Simulation summary

When orthorhombic CBr$_3$F [Pnma] (under 6 GPa pressure) is calculated with rVV10 (remark: doubtful), the directional harmonic mean hole mass ⟨1/m$_h$*⟩⁻¹ is 1.425 mₑ.
When monoclinic C$_{13}$H$_{11}$Br$_2$N$_2$Sb [Cm] (-0.8% (001) biaxial strain) is calculated with PBEsol (remark: doubtful), the directional harmonic mean hole mass ⟨1/m$_h$*⟩⁻¹ is 5.852 mₑ.
We ran MS1 on monoclinic C$_{14}$H$_8$O$_2$ [P2$_1$/c] (remark: doubtful) and found that its directional harmonic mean hole mass ⟨1/m$_h$*⟩⁻¹ is 2.881 mₑ.
We ran LDA on tetragonal KNbO$_3$ (remark: doubtful) and found that its directional harmonic mean hole mass ⟨1/m$_h$*⟩⁻¹ is 1.380 mₑ.
When trigonal Sr$_2$CdZnO$_2$Se$_2$ [P3m1] is calculated with BLYP, the directional harmonic mean hole mass ⟨1/m$_h$*⟩⁻¹ is 0.460 mₑ.
We ran rVV10 on C20H24N4O10 [P-1] (at 1.5 GPa) (remark: doubtful: the cell isn't fully relaxed) and found that its directional harmonic mean hole mass ⟨1/m$_h$*⟩⁻¹ is 4.018 mₑ.
We ran SG4 on tetragonal AuTaF$_6$ [P4$_2$/mcm] (remark: doubtful) and found that its directional harmonic mean hole mass ⟨1/m$_h$*⟩⁻¹ is 2.319 mₑ.
We ran optB88-vdW on SiO2 [P6222] (+1.6% uniaxial strain along [0001], other dimensions held) (remark: doubtful) and found that its directional harmonic mean hole mass ⟨1/m$_h$*⟩⁻¹ is 2.524 mₑ.
We ran PBEsol on orthorhombic CaPbSn$_2$O$_6$ [Pmm2] (remark: doubtful) and found that its directional harmonic mean hole mass ⟨1/m$_h$*⟩⁻¹ is 1.959 mₑ.
When H4MnAs3NS6 [R3] (+2.25% biaxial strain in the (0001) plane, other dimensions held) is calculated with r²SCAN (remark: doubtful), the directional harmonic mean hole mass ⟨1/m$_h$*⟩⁻¹ is 2.272 mₑ.
When rhombohedral TlGaF$_6$ [R-3] is calculated with PBEsol (remark: doubtful), the directional harmonic mean hole mass ⟨1/m$_h$*⟩⁻¹ is 2.876 mₑ.
We ran GLLB-SC on In5AlP6 [Pm] (+2.25% biaxial strain in the (010) plane) and found that its directional harmonic mean hole mass ⟨1/m$_h$*⟩⁻¹ is 0.212 mₑ.
When CsHgTlCl6 [P312] (+2% uniaxial strain along [11-20]) is calculated with AM05 (remark: doubtful), the directional harmonic mean hole mass ⟨1/m$_h$*⟩⁻¹ is 8.314 mₑ.
When hexagonal KSnAs [P6$_3$mc] (+2% (10-10) biaxial strain) is calculated with LDA, the directional harmonic mean hole mass ⟨1/m$_h$*⟩⁻¹ is 0.284 mₑ, the energy difference ΔE with respect to the unstrained lattice is 4.364 meV atom⁻¹ and the average in-plane stress (tensile positive) is 1.152 GPa.
When cubic Ca$_2$BiTaO$_6$ [Fm-3m] is calculated with MGGAC, the directional harmonic mean hole mass ⟨1/m$_h$*⟩⁻¹ is 0.352 mₑ.
We ran HSE06 on MgZnC2N4 [R-3m] (remark: doubtful) and found that its directional harmonic mean hole mass ⟨1/m$_h$*⟩⁻¹ is 1.277 mₑ.